First-principles data

We ran TASK on N on O's site near the interface of amorphous HfO2 on amorphous InGaZn4O7 (5.5 Å into the amorphous HfO2 from interface 2, at a site bonded to 4 Hf) (remark: one site in one model; includes a wider rearrangement of the stack; not converged with the cell's size; the same calculation in HSE06 missed its lab check) and found that its transition level above valence band of amorphous InGaZn4O7 (+5/+4) is 1.58 eV and its transition level above valence band of amorphous InGaZn4O7 (+4/-1) is 1.39 eV. We ran HSE06 on missing O atom with 2 F atoms added, near the boundary of amorphous Al$_2$O$_3$ on amorphous InGaZn$_4$O$_7$ (1.9 Å into the a-Al$_2$O$_3$ from interface 1) (remark: one site in one model; the glass itself may hold the carrier; involves a charge at which the stack's own anions bond to each other; this method missed its lab check) and found that its transition level above valence band of amorphous InGaZn4O7 (+2/+1) is 0.53 eV.